First-principles data

When an O atom (in Cl3HOTa; bonded to H and Ta) of the adsorbed product of the step O-TaCl4* + H2O → O-TaCl3(OH)* + HCl (earlier: TaCl5 binds at O-H and loses Cl as HCl) on amorphous InGaZnO4 surface with OH at an areal density of 6.9 nm⁻² (adsorbate coverage of 0.86 per nm²) is calculated with r2SCAN ΔSCF on r2SCAN+rVV10 geometries (remark: its lab check passed, but had no case like this; one small patch, and a learned potential made the glass; the surface is metastable, as it has a lower form; the product may have lower forms), the O 1s XPS binding energy referred to the vacuum level of the surface before adsorption and calibrated to a single measured peak is 536.99 eV, the EB(O 1s) − EB(substrate O 1s) is 2.44 eV, the initial-state term of ΔEB(O 1s) relative to the substrate line is 1.20 eV and the relaxation contribution to the O 1s chemical shift with respect to the substrate peak is 1.24 eV.
When hexagonal Zn0.67Mg0.33O (layered, basal planes fixed flat) with 4.17% Na cation-site occupancy and a compensating O-site vacancy fraction of 2.08% (fully relaxed, single Zn30Mg16Na2O47 SQS) is calculated with r2SCAN+rVV10, the ECN(O) is 4.7 and the mean bond length around O is 2.035 angstrom.
We ran rev-vdW-DF2 on IrH(CO) adsorbed on Ir(111) and found that its shortest bond between an Ir atom of the adsorbate and an Ir atom of the surface is 2.54 angstrom, its shortest interfacial H–Ir bond, adsorbate H to surface Ir is 1.68 angstrom, its adsorbate Ir–C bond length is 1.84 angstrom, its adsorbate C–O bond length is 1.16 angstrom and its adsorbate Ir–H bond length is 1.92 angstrom.
When an O atom (bonded to 2 In and 1 Ga; 3.16 Å from the defect) at interstitial H (charge +1; as a hydroxyl; nearest metals In at 2.6 Å, In at 2.6 Å, In at 2.7 Å, In at 3.1 Å and In at 3.3 Å) in a-In–Ga–Zn–O with cation ratio In:Ga:Zn = 3:1:2 is calculated with r2SCAN (remark: such values missed their lab check; a learned potential made the glass), the ¹⁷O NMR quadrupolar coupling parameter C_Q is 6.85 MHz and the quadrupolar asymmetry parameter ηQ is 0.41.
We ran DD-PBE0 on HSE06 geometries on a N_i center in B1 N1 (F-43m) (charge 0, spin 1/2, about D2 symmetry, nucleus: B with 4 N at 1.55 to 1.56 Å, 6.03 Å from the atom with the most spin, mean of 4 alike) and found that its isotropic ¹¹B hyperfine coupling constant is 1.79 MHz, its ¹¹B anisotropic hyperfine constant b (A∥ = a + 2b) is 0.09 MHz, its CQ(¹¹B) is 0.08 MHz and its site spin magnetisation (Voronoi-cell integration) is 0.001 electrons.
When C on Si's site next to S on Si's site in diamond cubic Si (Fd-3m) (charge +1, spin 1/2, about C3v symmetry, nucleus: Si with 4 Si at 2.36 Å, 7.19 Å from the atom with the most spin, mean of 3 alike) is calculated with r2SCAN on HSE06 geometries (remark: sensitive to the k-mesh; the isotropic part lacks core polarization), the Fermi-contact hyperfine coupling a for silicon-29 is -3.99 MHz and the anisotropic ²⁹Si hyperfine constant b (A∥ = a + 2b) is -0.91 MHz.
We ran RPBE//r2SCAN+rVV10 on the etch step (*N)SiF3 + H2O(g) + H2O(g) → *NH + H2O(g) + SiF3(OH)(g) (H2O breaking the last Si-N back bond, with a second H2O as the proton's relay; once the site has reacted with 2 HF; the site also has a dative bond) on β-Si3N4(0001) terminated with 6.0 NH2/nm² and 6.0 NH/nm² (1.50 nm² slab cell) (remark: r2SCAN+rVV10 missed its lab check on barriers; a higher saddle may lie on the way; other bonds change too; the reference surface relaxed to a lower form) and found that its ΔE‡ relative to the adsorbed state is 1.38 eV and its ΔETS (relative to the separated reactants) is 0.99 eV.
We ran harmonic transition-state theory on rev-vdW-DF2 on the dissociation step *Al(CH3)3F → *Al(CH3)2F + *CH3 on the (111) facet of Mo (remark: this method missed its lab check on barriers; no saddle, as the path falls straight to the products) and found that its log10 of the forward rate coefficient in s⁻¹ at 200 °C is 12.3, its log10 of the forward rate coefficient in s⁻¹ at 300 °C is 12.3, its log10 of the forward rate coefficient in s⁻¹ at 400 °C is 12.4 and its log₁₀(k_−1/s⁻¹), reverse step, per site with θ = 1 for each reacting adsorbate, T = 300 °C is -2.0.
When In-site-doped In2O3 (Ia-3) with [Ge]/([Ge] + [In]) = 3.12% (9.5×10²⁰ cm⁻³) (periodic neutral impurity centers of point group -3, first coordination shell of 6 O, pristine r2SCAN lattice vectors, non-SOC calculation) is calculated with LAK on r2SCAN geometries (remark: the same calculation in HSE06 missed its lab check; another form is close in energy, and other methods may prefer it), the computed change in the gap between the host-like VBM and CBM on doping is -0.096 eV.
When gaseous TiEtCl3⁻ (doublet, anion of: trichloro(ethyl)titanium) is calculated with ωB97X-D3(BJ), the minimum Hirshfeld spin population on any Cl atom is 0.02 and the highest Hirshfeld atomic spin density on any Cl atom is 0.03.
We ran harmonic transition-state theory on r2SCAN+rVV10//rev-vdW-DF2 on the elementary step cyclo[C(CHCH2)CHCHCHCH]* ⟶ cyclo[C(CCH2)CHCHCHCH]* + H* on the Ni-terminated (100) facet of δ-Ni2Si in the cell setting b < a < c (remark: the same calculation in rev-vdW-DF2 missed its lab check on barriers) and found that its log10 of the forward rate coefficient in s⁻¹ at 200 °C is 2.6, its log10 of the forward rate coefficient in s⁻¹ at 300 °C is 4.4, its log10 of the forward rate coefficient in s⁻¹ at 400 °C is 5.7 and its log₁₀(k_−1/s⁻¹), reverse step, per site with θ = 1 for each reacting adsorbate, T = 300 °C is 11.0.
When the aqueous cleavage of the Si-H bond of SiH-H on an edge of a ten-atom cage cut from silicon and capped with H, as on a (100) face (a cluster model of silicon) by OH⁻ (3 further explicit waters, etchant at 1 mol/L, associative path) is calculated with ωB97M-V/SMD//B3LYP-D4 (remark: this method missed its lab check), the electronic energy change from the isolated reactants to the product complex is -99.7 kJ mol⁻¹.
When a Co_Hf center in Hf1 O4 Zr1 (Pc) (net spin moment: 4 μB for charge -1, 3 μB for charge -2) is calculated with HISS (remark: the host also self-traps holes; such barriers missed their lab check, and real ones can be far lower), the Marcus barrier for hole capture in charge state -2 is 0.24 eV.
When an O atom (bonded to H and C, and to Cu of the surface; donating an H bond to O) of intact adsorbed hexafluoroacetylacetone (enol) on clean (111) surface of copper (adsorbate coverage of 1.14 per nm²) is calculated with r2SCAN ΔSCF on r2SCAN+rVV10 geometries (remark: not checked against measurements), the core-level O 1s binding-energy shift (relative to O bonded to H and C in gaseous Hhfac, after adding the adsorbate-free surface's work function) is -3.26 eV, the initial-state part of the O 1s shift (relative to O bonded to H and C in gaseous Hhfac, after adding the adsorbate-free surface's work function) is -0.58 eV and the final-state (screening) part of the O 1s shift (relative to O bonded to H and C in gaseous Hhfac, after adding the adsorbate-free surface's work function) is -2.68 eV.
When gaseous Ru(PF3)3⁻ (doublet, anion of: tris(trifluorophosphine)ruthenium) is calculated with ωB97X-D3(BJ), the ZPE is 0.834 eV.
We ran a collision-limit estimate on PBE0-D3(BJ) on the gas-phase reaction PtF6 → PtF5 + F (remark: not checked against measurements; the functionals disagree widely; spin-orbit coupling is treated only roughly) and found that its log10 of the upper limit to the high-pressure-limit rate constant (s⁻¹) at 200 °C is -4.4, its log10 of the upper limit to the high-pressure-limit rate constant (s⁻¹) at 300 °C is -0.4 and its log10 of the upper limit to the high-pressure-limit rate constant (s⁻¹) at 400 °C is 2.3.